Calculated properties

1. cubic Y2O3 (space group Ia-3), Ce on Y's site, on the 8a site with 6 O neighbours at a mean 2.28 Å: r2SCAN with HSE06 band edges (remark: not checked against measurements) ZPL energy for hole capture by the 0 charge state 3.43 eV, E_rel (h⁺ capture at q = 0) 1.10 eV, average phonon energy for hole capture in charge state 0 62 meV, HR factor S, lower limit (h⁺ capture, charge state 0) 17.7, classical barrier for nonradiative hole capture in charge state 0 1.23 eV, free-to-bound emission linewidth at 300 K (hole capture in charge state 0) 0.67 eV
2. thermal ALD of Ru on Ru(0001) from Ru(EtCp)(dmpd), then O2, then H2, doses: 10 Pa for 2 s then 100 Pa for 10 s then 100 Pa for 10 s, with 5 s purges, dmpd: 2,4-dimethylpentadienyl: a mean-field microkinetic model on r2SCAN+rVV10//rev-vdW-DF2 (worse than guessing on published processes) (remark: this model missed its lab check; the model has no sink for the precursor's carbon, so any that stays limits growth; no growth of Ru, with solid RuO2 favoured; that may be false, as this functional puts deposition too far uphill) net growth per cycle (GPC) of Ru at 100 °C 0.00 atoms/nm²